Calculated properties

We ran a mean-field microkinetic model on RPBE//rev-vdW-DF2 (worse than guessing on published processes) on thermal ALD of Mo on Mo(110) from MoCp(CO)2(NO), then O3 (doses: 10 Pa for 2 s then 100 Pa for 10 s, with 5 s purges) (remark: this model missed its lab check; the model has no sink for the precursor's carbon, so any that stays limits growth; saturation is unsure, as dense layers rebuild the surface; self-limited growth, with solid Mo4O11 favoured) and found that its net Mo loading per cycle at T = 400 °C is 0.80 atoms/nm².